Simulation summary

CaZn2SiGe [Cmcm] by HSE06 (remark: doubtful: the cell and its end members may not have kept one structure) => energy of mixing ΔE_mix (reference states: CaZn2Si2 and CaZn2Ge2, both in space group I4/mmm) 1.858 meV atom⁻¹